First-principles data

[MACE-MPA-0 (machine-learned potential)] FePtNi (space group P-6m2): ΔE_f = -0.11 eV/atom
[r²SCAN] TaFe4Zn (space group F-43m) (remark: doubtful): ΔE_f = 0.01 eV/atom
[mBEEF] 1T-LiTiS2 (space group P-3m1, #164) (remark: doubtful: it includes the strain energy of another functional's geometry): ΔE_f = -1.55 eV/atom
[PBEsol] Hf2C (space group P-3m1, #164): ΔE_f = -0.67 eV/atom